At the DFT-r2SCAN level, LaCoAl4 (Pmma) shows a formation energy per atom of -0.50 eV atom⁻¹.
According to DFT-r2SCAN, Ba2Ti3O8 (C2/m, #12) has a D_calc of 4.83 g/cm3, a decomposition energy (negative if stable) of 76 meV per atom and an atomisation energy per atom of 6.45 eV atom⁻¹. In the lab, Ba2Ti3O8 (phase not stated) shows a density of 5.91 g/cm³.
According to the study of doping limits (r²SCAN+rVV10, against HSE06's band edges), MgHg2Cd2Se5 (I-4m2, #119) has a CBM energy minus n-type Fermi-level pinning energy of -0.47 eV.
At the HSE06+D3 level, CdZnSn2As4 (I-4, #82) shows a formation energy per atom of -0.17 eV atom⁻¹.
According to DD-r²SCANH with spin-orbit coupling, Ag5Au3S4 (P1) has a smallest vertical gap relative to the band gap Eg, both from DD-r2SCANH of 0.04 eV.
According to r²SCAN+U, at the ground state's structure, Na2GdCl5 (Pnma, #62) has an estimated depth of the Ce³⁺ 5d level below the conduction band edge of 0.78 eV.
At the r²SCAN+rVV10 level, the (111) surface of CaYIr4 (F-43m) shows a surface energy σ of 2.20 J m-2.
At the r²SCAN+rVV10 level, InSbS (C2/m) shows a B0 of 20 GPa.
According to the study of adsorption in HSE06+D4 (starting from r²SCAN's structures), the (001) ScNi4P3 surface (P4/mmm, #123) has a H* adsorption energy ΔE_ads (hybrid DFT, HSE06+D4) of -0.10 eV.
At the r²SCAN+rVV10 level, Sc2OsZn (Fm-3m, #225) shows a B0 of 133 GPa.
According to DFT-r2SCAN, Ti3IrO (Cmcm) has a D_calc of 8.71 g/cm3, a decomposition energy (negative if stable) of 0 meV per atom, an atomisation energy per atom of 6.39 eV atom⁻¹ and a total density of states (TDOS) at EF of 0.66 per eV per atom.
According to r²SCAN+rVV10, the (001) TiTeSe surface (P2_1/m, #11) has a work function Φ of 5.18 eV.
At the DFT-r2SCAN level, CuAu-ordered Ga2AsP shows an electronic dielectric permittivity εel (r2SCAN meta-GGA) of 10.33.
According to r²SCAN+rVV10, Sc2Si2O7 (P21/c) has a D_calc of 3.38 g/cm3, a decomposition energy (negative if stable) of 65 meV per atom and an atomisation energy per atom of 6.88 eV atom⁻¹. Measurements on Sc2Si2O7 (thortveitite, C2/m) find a density of 3.3 g/cm³.
According to r²SCAN's harmonic phonons, chalcopyrite zinc tin diphosphide has a zero-point renormalization of the band gap at fixed lattice parameters (r2SCAN phonons) of -51 meV and a band gap renormalization at 300 K (fixed lattice, r2SCAN phonons) of -113 meV.
According to derived from a search for surface states (r²SCAN), SnSb12O20 (I23) (remark: a learned potential puts a cut that couldn't be used 0.08 J/m² lower; the crystal distorts in a learned potential) has a fraction of the bulk semilocal band gap retained at the surface of 96 %.
According to DFT-r2SCAN, the (10-14) NaInS2 surface (R-3m, #166) has a surface energy σ of 0.34 J m-2.
At the r²SCAN+rVV10 level, the (100) ZrRhSb surface (F-43m, #216) shows a surface energy σ of 2.03 J m-2.
According to DFT-r2SCAN, Fe3PdN (Pm-3m) has a formation energy per atom of -0.15 eV atom⁻¹.
According to DD-RSH-CAM with spin-orbit coupling, Cd3Te2Se (Cc, #9) has a calculated smallest vertical gap relative to the band gap Eg, both from DD-RSH-CAM of 0.00 eV.
At the r²SCANh level, In17Al18BP36 (Pm, #6) shows an atomic volume of 22.4 Å³/atom.
At the DFT-HSE06 level, Ge2As2Se5 (P-3m1, #164) shows a calculated E_gap of 0.74 eV.
According to DFT-r2SCAN, the (111) surface of Ta4Nb4Ru (C2/m) has a surface energy σ of 2.79 J m-2.
At the DFT-r2SCAN level, ScZr4N5 (I4/m) shows a formation energy per atom of -2.01 eV atom⁻¹.
According to DFT-HSE06, TlGeF3 (P1, #1) has a calculated E_gap of 4.28 eV.
At the r²SCAN+rVV10 level, Gd3InO6 (R-3, #148) shows a B0 of 151 GPa.
At the DFT-r2SCAN level, Zr8Nb7MoC16 (P-1, #2) shows a B0 of 272 GPa.
At the DFT-r2SCAN level, the (11-1) surface of Y17Bi6AlO36 (P1) shows a surface energy σ of 1.02 J m-2.
At the DFT-HSE06 level, Ga6S7 (P2_1/m, #11) shows a calculated smallest direct band-gap energy Eg,dir of 0.63 eV and a calculated fundamental gap including spin–orbit effects of 0.63 eV.
According to DFT-r2SCAN, In12V3WO28 (Imm2) (remark: the magnetic order is undecided) has a magnetic moment per atom of 0.02 μ_B/atom.
According to DFT-r2SCAN, brannerite-type zinc metavanadate (C2/m, #12) has a magnetic moment per atom of 0.00 μ_B/atom.
At the DFT-r2SCAN level, interstitial He in Ni3N (P6322) shows a binding energy (BE) of one additional He atom of -3.62 eV, a volume occupied by a single inserted He atom of 5.6 Å³ and a net cell magnetic moment change ΔM for one added He atom of 0.00 μB.